Simulation summary

Interstitial Ar in tetragonal PbTiO3 (P4mm) was studied in DD-RSH-CAM (remark: the carriers may be the host's own; a lower state may be missing; the guest may have taken a host atom's site; this method missed its lab check), where its transition level ε(4+/3+) measured from the VBM equals 0.44 eV, its transition level ε(4+/3+) measured down from the CBM equals 3.42 eV, its transition level ε(3+/2+) measured from the VBM equals 0.70 eV and its transition level ε(3+/2+) measured down from the CBM equals 3.16 eV.
zinc interstitial in amorphous Ni50Zr50 (largest interstitial voids as initial sites, relaxed, arithmetic mean over sites) was studied in PBEsol on r2SCAN geometries (remark: not checked against measurements; a learned potential made the glass), where its E_sol (ref. bulk Zn) equals 0.02 eV and its E_sol at the saddle point of the easiest hop, referenced to bulk Zn equals 0.78 eV.
Within HISS + transition-state theory with a kT/h prefactor, a Si dangling bond with threefold C back-bonding near the nitrided SiO2/4H-SiC interfaces on the polar c-plane faces (0.7 Å into the 4H-SiC from interface 1, the Si face, (0001), of 4H-SiC against nitrided SiO2, total charge -1, reaction: Si-H + H in a bond of the channel → bare Si + H2) (remark: one path at one site in one model; the bonds that change differ from those named; only one step of a longer route, starting from an intermediate; the same calculation in HSE06 missed its lab check) is found to have a log10 of the ZPE-corrected forward rate constant in s⁻¹ at 125 °C of -7.3, a log10 of the ZPE-corrected forward rate constant in s⁻¹ at 400 °C of 1.2, a base-10 logarithm of the reverse rate constant (s⁻¹) including zero-point energy at 125 °C of 2.1 and a base-10 logarithm of the reverse rate constant (s⁻¹) including zero-point energy at 400 °C of 6.7.
Within rev-vdW-DF2, Al(C2H5)I on θ-CuAl2(101), Al/Cu termination (remark: this method missed its lab check) is found to have an E_f (vs. Al(s), CH4(g), HI(g), H2(g)) of -0.71 eV.
The band of the N-H stretch of NH bonded to three Ru (one mode per cell) at the reacting site after the step NH2* → NH* + H* (earlier: NH2 is adsorbed alone) on Ru(0001) (clean) (simulation cell of 1.0 nm²) was studied in r2SCAN+rVV10 (remark: the product may have lower forms), where its mean bond distance of the stretching bonds equals 1.019 Å and its bond-parallel Cartesian force constant k_∥ between the two bonded atoms equals 40.2 eV/Å².
[Cr(CH3N5)(OH)2(H2O)3]+ in aqueous media (octahedral, quartet, ligand bound by 1 ring N, protonated at ring N; ligand, in any protonation state: 5-aminotetrazolate) was studied in ωB97M-V/SMD//B3LYP-D4 with no outer waters, where its Cr IAO atomic charge equals 1.49 e, its intrinsic atomic orbital charge on the 5-aminotetrazolate ligand equals 0.22 e, its average OH ligand charge (IAO) equals -0.57 e, its average IAO charge per water ligand equals 0.14 e, its charge of the most positive hydrogen atom in the intrinsic atomic orbital basis equals 0.439 e and its spin population at the Cr center equals 2.90.
Within RPBE-D3//r2SCAN+rVV10, SiH3(NiPr2) on the bare (110) surface of rutile TiO2 (non-dissociative adsorption, θ = 0.87 nm⁻²) (remark: not checked against measurements; depends on the slab's thickness; at best metastable, as a reacted form is lower in r2SCAN+rVV10) is found to have an adsorption energy (negative if bound) of -1.02 eV.
Within rev-vdW-DF2//r2SCAN+rVV10, the reaction ZrH2* + F* + H2(g) → ZrH3* + HF(g) at a top Zr atom (originally bonded to 6 F) on amorphous form of ZrF4 (cell area 1.39 nm²) (remark: not checked against measurements; one site of one small amorphous model) is found to have an energy of reaction for ligand uptake of 1.81 eV.